{"formula": "Pb2HfTiO6", "sg": "P4/mmm", "xc": "HSE06 hybrid DFT", "theoretical band gap [eV]": 3.60}
{"formula": "rubidium phosphide (Rb2P3)", "sg": "Fmmm, No. 69", "case": "fixed Rb2As3 cell", "xc": "DFT (PBE)", "theoretical band gap [eV]": 0.83}
{"formula": "portlandite CaH2O2", "xc": "rev-vdW-DF2", "theoretical band gap [eV]": 4.20}
{"formula": "GaInAsBi", "sg": "R3m", "xc": "HSE06+D3(BJ)", "theoretical band gap [eV]": 0.00}